Calculated properties

Calculations on Mg2PtAl in P63/mmc, no. 194 with r2SCAN+rVV10 yield a volume of 17.6 Å³ per atom.
Calculations on a TiPtSi(210) slab in Pnma, no. 62 with r²SCAN yield a work function of 4.63 eV.
With r2SCAN, against HSE06's band edges, we obtain for Li on Zn's site in Zn2WO4 in C2/c a defect's donor level, below the conduction-band bottom of 0.98 eV, a defect's deepest level, from the nearer band edge of 0.89 eV, a defect's acceptor level, above the valence-band top of 0.89 eV, a defect's classical barrier to capture of 0.07 eV and a peak energy of the acceptor's emission of 0.43 eV.
Calculations on the (0001) surface of Mo6Fe7 in R-3m with r²SCAN yield an adsorption energy of whole H2 in r2SCAN of -0.57 eV.